First-principles data

r2SCAN predicts that interstitial cobalt (Co_i) in monoclinic HfO2 (total magnetic moment 2 μB for q = +1 and 1 μB for q = 0, metastable configuration at q = 0) (remark: the host also self-traps holes; such barriers missed their lab check, and real ones can be far lower) has a Marcus capture barrier (hole capture at charge 0) of 1.81 eV.

r2SCAN gives S on O's site in InGaZnO4 in P2/m (with its cations ordered, on the O site with 2 Ga + 2 Zn neighbours at a mean 2.03 Å, net spin 1 μB at charge +1 and 0 μB at charge 0, in a metastable form at charge 0) (remark: one charge is never the lowest (negative U); from an extrapolated curve; such barriers missed their lab check, and real ones can be far lower) a Marcus capture barrier (electron capture at charge +1) of 0.54 eV, a classical capture barrier from the configuration-coordinate curves (hole capture at charge 0) of 0.04 eV and a Marcus capture barrier (hole capture at charge 0) of 0.04 eV.

HSE06 gives the vacancy-lithium pair (V_Si–Li_i) in Si (spin magnetic moments of 3 and 2 μB in charge states 0 and -1, respectively) (remark: the spin is unsure; the carrier changes its orbital on the way; such barriers missed their lab check, and real ones can be far lower) a Marcus capture barrier (electron capture at charge 0) of 0.11 eV and a Marcus capture barrier (hole capture at charge -1) of 0.38 eV.

DD-r²SCAN gives interstitial iridium (Ir_i) in 4H-SiC in P63mc (total magnetic moment 1 μB for q = +2 and 0 μB for q = +1, metastable configuration at q = +2) (remark: one charge is never the lowest (negative U); such barriers missed their lab check, and real ones can be far lower) a Marcus capture barrier (hole capture at charge +1) of 0.00 eV.

DD-r²SCAN gives a germanium vacancy (VGe) in zincblende Si0.5Ge0.5 (ordered compound, not a random alloy, M_tot(q = 0) = 0 μB, M_tot(q = -1) = 1 μB) (remark: the same atoms are lower as another defect; the spin is unsure; such barriers missed their lab check, and real ones can be far lower) a Marcus capture barrier (electron capture at charge 0) of 0.35 eV and a Marcus capture barrier (hole capture at charge -1) of 0.18 eV.

HISS predicts that interstitial iridium (Ir_i) in sapphire (Al2O3) (total magnetic moment 0 μB for q = +3 and 1 μB for q = +2, metastable configuration at q = +2) (remark: the same atoms are lower as another defect; such barriers missed their lab check, and real ones can be far lower) has a Marcus capture barrier (electron capture at charge +3) of 0.60 eV, a classical capture barrier from the configuration-coordinate curves (hole capture at charge +2) of 1.69 eV and a Marcus capture barrier (hole capture at charge +2) of 1.37 eV.

DD-r²SCAN predicts that substitutional silver on the zinc site (AgZn) in ZnO (spin magnetic moments of 2 and 1 μB in charge states +1 and 0, respectively) (remark: such barriers missed their lab check, and real ones can be far lower) has a Marcus capture barrier (electron capture at charge +1) of 1.86 eV and a Marcus capture barrier (hole capture at charge 0) of 0.00 eV.

DD-r²SCAN predicts that substitutional sulfur on the oxygen site (SO) in monoclinic ZrO2 in P21/c (3-coordinate O site, mean O–Zr bond length 2.09 Å, spin-only moments 0 μB (charge +2) and 1 μB (charge +1)) (remark: it has rearranged away from the named sites; a lower electronic state was found; one charge is never the lowest (negative U); the carrier changes its orbital on the way; such barriers missed their lab check, and real ones can be far lower) has a Marcus capture barrier (electron capture at charge +2) of 0.06 eV.

HISS gives a silicon vacancy (VSi) in quartz (SiO2) in P3221 (spin magnetic moments of 0 and 1 μB in charge states -2 and -3, respectively) (remark: a lower electronic state was found; an unsure charge correction; other motions may carry the capture; one vibration describes it poorly; from an extrapolated curve; such barriers missed their lab check, and real ones can be far lower) a Marcus capture barrier (hole capture at charge -3) of 0.12 eV.

r2SCAN predicts that substitutional nitrogen (NGe) in Ge (total magnetic moment 1 μB for q = 0 and 0 μB for q = -1, metastable configuration at q = 0) (remark: other motions may carry the capture; from an extrapolated curve; such barriers missed their lab check, and real ones can be far lower) has a Marcus capture barrier (electron capture at charge 0) of 0.00 eV.

r2SCAN gives interstitial nitrogen (N_i) in β-Ga2O3 in C2/m (total magnetic moment 1 μB for q = 0 and 0 μB for q = -1, metastable configuration at q = 0) (remark: the carrier changes its orbital on the way; the host also self-traps holes; such barriers missed their lab check, and real ones can be far lower) a Marcus capture barrier (hole capture at charge -1) of 0.03 eV.

DD-r²SCAN gives substitutional sulfur on the oxygen site (SO) in MgO (spin magnetic moments of 0 and 1 μB in charge states +2 and +1, respectively) (remark: a lower electronic state was found; one vibration describes it poorly; such barriers missed their lab check, and real ones can be far lower) a Marcus capture barrier (electron capture at charge +2) of 1.50 eV, a classical capture barrier from the configuration-coordinate curves (hole capture at charge +1) of 0.21 eV and a Marcus capture barrier (hole capture at charge +1) of 0.18 eV.

DD-r²SCAN gives substitutional silver on the titanium site (AgTi) in rutile TiO2 (spin magnetic moments of 1 and 0 μB in charge states -2 and -3, respectively) (remark: depends on the cell's size; the host also self-traps holes; such barriers missed their lab check, and real ones can be far lower) a Marcus capture barrier (hole capture at charge -3) of 0.39 eV.

HISS predicts that substitutional gold on the gallium site (AuGa) in GaN (spin magnetic moments of 2 and 1 μB in charge states 0 and -1, respectively) (remark: such barriers missed their lab check, and real ones can be far lower) has a Marcus capture barrier (electron capture at charge 0) of 1.62 eV and a Marcus capture barrier (hole capture at charge -1) of 0.89 eV.

r2SCAN gives Mn on Hf's site in HfZrO4 in Pc (net spin 4 μB at charge -1 and 5 μB at charge -2) (remark: such barriers missed their lab check, and real ones can be far lower) a Marcus capture barrier (electron capture at charge -1) of 0.14 eV.

DD-r²SCAN gives substitutional phosphorus on the oxygen site (PO) in c-In2O3 (spin magnetic moments of 1 and 0 μB in charge states +4 and +3, respectively) (remark: it has rearranged away from the named sites; one charge is never the lowest (negative U); one vibration describes it poorly; such barriers missed their lab check, and real ones can be far lower) a Marcus capture barrier (electron capture at charge +4) of 0.08 eV.

HISS predicts that a vacancy of N in Si2N2O in Cmc21 (net spin 0 μB at charge +3 and 1 μB at charge +2) (remark: the same atoms are lower as another defect; one charge is never the lowest (negative U); one vibration describes it poorly; such barriers missed their lab check, and real ones can be far lower) has a Marcus capture barrier (electron capture at charge +3) of 1.19 eV, a classical capture barrier from the configuration-coordinate curves (hole capture at charge +2) of 0.16 eV and a Marcus capture barrier (hole capture at charge +2) of 0.15 eV.

r2SCAN gives a nitrogen–silicon divacancy (VN–VSi) in β-Si3N4 (3-fold Si-coordinated N site, mean distance 1.73 Å, total magnetic moment 1 μB for q = 0 and 0 μB for q = -1, metastable configuration for q = -1) (remark: such barriers missed their lab check, and real ones can be far lower) a Marcus capture barrier (hole capture at charge -1) of 0.12 eV.

HISS gives a vacancy of In in zinc-blende InP in F-43m (net spin 2 μB at charge -1 and 1 μB at charge -2) (remark: the same atoms are lower as another defect; the spin is unsure; the carrier changes its orbital on the way; such barriers missed their lab check, and real ones can be far lower) a Marcus capture barrier (electron capture at charge -1) of 0.06 eV and a Marcus capture barrier (hole capture at charge -2) of 0.15 eV.

DD-r²SCAN predicts that the beryllium-vacancy pair (BeAl–VAl) in AlN (spin magnetic moments of 1 and 0 μB in charge states -1 and -2, respectively) (remark: the spin is unsure; may be a broken-symmetry spin state; the pair isn't bound at some charges; such barriers missed their lab check, and real ones can be far lower) has a Marcus capture barrier (hole capture at charge -2) of 1.35 eV.